Indium substituting for gallium (next to 4 Sb) in monoclinic AlGa2AsSb2 (#4) (on 1 of 8 sublattice sites) was studied in WC (remark: doubtful: it includes the strain energy of another functional's geometry), where its substitution energy E_sub equals 0.26 eV.
Within RPBE, the (111) facet of cubic ruthenium antimonide (Ru3Sb) (#221) (4.5 Å thick film) is found to have a work function φ of 4.01 eV.